DFT results

## Ti9Mo3Si4B2 (P-62m, no. 189)
r²SCAN results
crystal density: 5.48 g/cm3
signed distance to the hull of all other phases (positive above): 62 meV per atom
E_coh: 5.64 eV atom⁻¹
electronic DOS g(EF): 0.78 per eV per atom

## KVMoCl6 (P1, no. 1)
r2SCAN+U+rVV10 results
crystal density: 2.70 g/cm3

## Na2Fe3Cl8 (R3m, no. 160)
GGA-PBE results
crystal density: 2.78 g/cm3
signed distance to the hull of all other phases (positive above): 13 meV per atom
E_coh: 3.26 eV atom⁻¹

## Hg4B6O11 (C2, no. 5)
r2SCAN+rVV10 results
crystal density: 6.52 g/cm3
E_coh: 5.35 eV atom⁻¹